DFT results

Ge1 Si4 Sn1 [I4̄m2] | MS2 | volume per atom 22 Å^3/atom
C2 Sc1 Ta1 [R3m] | DFT (PBEsol) | volume per atom 12 Å^3/atom
In1 Ni1 Pd1 Ti1 [F4̄3m] | HSE06 hybrid DFT | elastic tensor component C44 58.97 GPa | Poisson's ratio from the Hill-averaged bulk and shear moduli 0.390 | polycrystalline longitudinal elastic wave velocity v_l 4.835 km s⁻¹ | aggregate shear-wave velocity V_S 2.051 km s⁻¹ | elastic-constant Debye temperature T_D 278.4 K
BaHgAsH [P4/nmm] | HSE03 (remark: doubtful: it relaxed to a cell whose proportions differ from the given one's by over 8%) | volume per atom 23 Å^3/atom
Ba1 Cu2 Ge1 Se4 [I222], (001) in-plane biaxial strain of -1.5% | r2SCAN+rVV10 | calculated bandgap 0.2 eV [lab value: unstrained Ba1 Cu2 Ge1 Se4 (trigonal, P31): band gap 1.88 eV (single crystal)]
Ca1 Se2 Y1 [P4/mmm] | DFT (PBEsol) | volume per atom 24 Å^3/atom
Ag3 Nb1 Ta1 [Cmcm] | PET-OMAD-S (machine-learned potential) | B_0 146 GPa
B1 Fe1 [P6̄m2], (112̄0) in-plane biaxial strain of +2.25% | MS-PBEl | N(E) within ~0.2 eV of E_F 0.427 states/eV per atom | average v_F 3.706 10⁵ m/s | strain energy per atom 15.32 meV/atom | avg. in-plane stress (+ = tension) 13.41 GPa
B2 N1 P1 [P3m1], (112̄0) in-plane biaxial strain of +3% | WC | volume per atom 9 Å^3/atom
ordered In₀.₅Al₀.₅O [P6₃/mmc] | MS0 | ΔH_f -2.3 eV/atom
As2 Be1 Cs2 K2 [R3̄m] | PET-MAD-S 1.6 (machine-learned potential) | elastic tensor component C44 2.58 GPa | Poisson's ratio from the Hill-averaged bulk and shear moduli 0.349
Ag2 S4 Si1 Zn1 [Pmn2₁] | DFT (PBEsol) | directional harmonic mean hole mass ⟨1/m_h*⟩⁻¹ 1.081 m_0 | VRH shear modulus G 22.33 GPa | Young's modulus E in the Hill approximation 60.65 GPa | Poisson's ratio from the Hill-averaged bulk and shear moduli 0.358 | polycrystalline longitudinal elastic wave velocity v_l 4.731 km s⁻¹
Rh2 Ru1 Ti1 [P4/mmm], lattice fixed to that of TiRuNi₂ | r2SCAN meta-GGA | basal-plane ρλ 5.375 10⁻¹⁶ Ω m² | c-axis resistivity–mean free path product 5.114 10⁻¹⁶ Ω m²
Ga2 Ge1 Mg1 N4 [I4̄2m], -1% [001] uniaxial strain | HSE06 hybrid DFT (remark: without LO-TO splitting) | highest Γ-point phonon frequency 747 cm⁻¹
Li1 Nb1 O6 Sc2 [R3], (0001) in-plane biaxial strain of +4.5% | HSE06 hybrid DFT | lowest optical-branch frequency at the BZ center (negative for an imaginary mode) 145.6 cm⁻¹
Ca1 Ir1 O6 Rh1 [P312] | r2SCAN meta-GGA | ΔH_f -1.4 eV/atom
RbCdP [P63/mmc] | GAM | B_0 26 GPa
K2ScF5 [P4/mmm] | DFT-LDA | volume per atom 17 Å^3/atom
C2 Ge1 Mo1 [P3m1] | HSE06 hybrid DFT | calculated bandgap 0.0 eV
Nb1 Pt2 Zn1 [P4/mmm] | r2SCAN+SOC | volume per atom 15 Å^3/atom
Al1 Cd1 In1 O4 [Imma] | DFT (PBEsol) (remark: without LO-TO splitting) | highest Γ-point phonon frequency 648 cm⁻¹
Mg4 O8 Pb1 Si1 [P3m1] | DFT (PBEsol) | average electron effective mass 0.43 m_0
Al2 Ca1 La2 [Cmmm] | rVV10 | N(E) within ~0.2 eV of E_F 1.326 states/eV per atom
Au3 Hf2 Rh1 [P4mm] | PBEsol+DMFT | calculated bandgap 0.0 eV
Al1 As1 C2 Hf4 [P6̄m2] | DFT (PBEsol) | B_0 155 GPa
ZrIn6 [Fm-3m] | HSE06 hybrid DFT | ΔH_f -0.1 eV/atom
Na2MgHgF6 [R3], -0.5% uniaxial strain along [1-100] | HSE06 hybrid DFT | calculated direct band gap 5.090 eV
ZrTiTe4 [P2/m], -1.2% biaxial strain in the (100) plane | rVV10 (remark: doubtful) | N(E) within ~0.2 eV of E_F 0.380 states/eV per atom
Ag1 In1 N2 Ti4 [P6̄m2] | PET-OMat-S (machine-learned potential) | lowest optical-branch frequency at the BZ center (negative for an imaginary mode) 64.61 cm⁻¹
O6 Sc2 Sn1 Sr1 [R3] | SevenNet-0 (machine-learned potential) | VRH shear modulus G 57.07 GPa | Young's modulus E in the Hill approximation 150.2 GPa | elastic tensor component C11 237.0 GPa | elastic tensor component C12 115.0 GPa | elastic tensor component C13 85.78 GPa | elastic tensor component C33 189.2 GPa
Fe4Pd5 [I4/mmm] | r2SCAN meta-GGA | calculated bandgap 0.0 eV
Sr2IrGe [R3m] | DFT (PBEsol) | volume per atom 32 Å^3/atom